First-principles data

We ran r²SCAN on Ti₃Zn in Pmmn and found that its mean Bader charge (Ti) is 0.49 e and its mean Bader charge (Zn) is -1.46 e.
We ran r²SCAN on CaAu₄Al₈Si in I4/mmm and found that its reflectance (450 nm) is 45 %, its reflectance (550 nm) is 36 %, its reflectance (633 nm) is 35 % and its reflectance (650 nm) is 40 %.
When K2Er4Cu4S9 in C2/m is calculated with r²SCAN, the electron density of states mass is 1.2 m_e, the effective density of conduction states at 300 K is 3.4e+19 per cm³, the distance to the next conduction band is 0.67 eV, the hole mass is 1.0 m_e, the hole density of states mass is 1.2 m_e and the effective density of valence states at 300 K is 3.4e+19 per cm³.
When La₃P₂Se in Immm is calculated with r2SCAN+rVV10, the mean Bader basin volume (La) is 22.6 Å³, the mean Bader basin volume (P) is 32.9 Å³ and the mean Bader basin volume (Se) is 32.9 Å³.